DFT results

hexagonal BaPtBi (P6̄m2) (wavelength: 633, thickness: 10) was studied in PBEsol, for the best-conducting or the mean polarisation, where its lowest plasmon resonance energy (max-conductivity or avg. polarization) equals 10.83 eV. Zr2Nb5Zn (P4mm) was studied in r2SCAN meta-GGA, where its atomic volume equals 19 A^3/atom. GeSb2Te4 (R3m) was studied in r²SCAN+D4, where its crystallographic density Dx equals 6.22 g cm⁻³ and its energy above the convex hull of competing phases equals 15 meV/atom. In experiments on GeSb2Te4 (stable, layered, R-3m), the density is 6.467 g/cm³ (calculated from lattice parameters). trigonal SrAl₂Si₂O₈ (P3̄) was studied in r2SCAN meta-GGA, where its atomic volume equals 14 A^3/atom. Within HSE06 hybrid DFT, hexagonal Ba₃AsN (P6₃/mmc) is found to have a computed lowest direct bandgap of 1.46 eV. Y2O2(CN2) (P63/mmc) was studied in r2SCAN meta-GGA, where its crystallographic density Dx equals 4.26 g cm⁻³, its energy above the convex hull of competing phases equals -65 meV/atom and its cohesive energy per atom equals 6.84 eV atom⁻¹. An interstitial O atom in hexagonal MgTi₄C₂S (P6̄m2) was studied in r2SCAN meta-GGA, where its binding energy of a single interstitial O atom equals 4.92 eV, its effective volume of one added oxygen atom equals 5.3 Å³ and its change in total magnetic moment of the cell on adding one O atom equals 0.00 Bohr magnetons. tetragonal Ba₄Hf₃PoO₁₂ (I4/m) was studied in HSE06 hybrid DFT, where its formation energy from the elements equals -3.0 eV atom⁻¹.